DFT results

| compound | system | method | remark | result |
|---|---|---|---|---|
| unsupported 6-cation-layer HfO2 (010) slab cleaved from the monoclinic P21/c phase | 4 H2O adsorbed on each surface per 26 Å² cell | r²SCAN+rVV10 | not checked against measurements; some molecules are loosely bound and turn easily; sensitive to the arrangement of H; the k-mesh can miss a band edge | ionization energy averaged over both surfaces 5.69 eV; electron affinity referenced to the mean vacuum level of the two surfaces 0.99 eV; calculated Eg (counting any surface states) 4.70 eV |
| unsupported 8-cation-layer ZrO2 (-101) slab cleaved from the monoclinic P21/c phase | 3 HCl adsorbed on each surface per 35 Å² cell | one-shot HSE06 on r²SCAN+rVV10 orbitals and geometries | this method missed its lab check; sensitive to the arrangement of H; the k-mesh can miss a band edge | depth of the bulk valence band maximum below the average of the two surface vacuum levels 9.23 eV |
| a free-standing (001) film of 4 cation layers cut from polar orthorhombic (Pca21) Hf0.5Zr0.5O2 | polar axis c, Hf and Zr in alternate planes, with 2 H2O taken up on each face and 1 × (H⁺ taken off on the positive face and H⁺ added on the negative face) per 26 Å² cell | HSE06 on r²SCAN+rVV10 geometries | this method missed its lab check; sensitive to the arrangement of H; the k-mesh can miss a band edge | ionisation energy I from bulk Ev at the surface with positive bound charge 6.84 eV; E_vac − E_VBM(bulk) at the negative polar surface 6.34 eV |